Compound	Symmetry	System	Theory	Remark	Isotropic ¹⁷O HFCC [MHz]	Anisotropic ¹⁷O hyperfine coupling constant b (A∥ = a + 2b) [MHz]	¹⁷O quadrupolar coupling constant C_Q [MHz]	∫(ρ↑ − ρ↓) dV over the atom's Voronoi cell [electrons]
ZrHfO4	Pc	Y_Hf-F_O, polar orthorhombic phase, Hf and Zr in alternate (001) planes, charge -1, spin 1/2, on the O site with 1 Hf and 2 Zr at a mean 2.11 Å, about C1 symmetry, nucleus: O with 2 Zr at 2.14 to 2.17 Å and 2 Hf at 2.14 to 2.19 Å, 2.17 Å from the atom with the most spin	PBEsol on HSE06 geometries	this charge is never the stable one	-0.39	-6.06	-0.74	0.078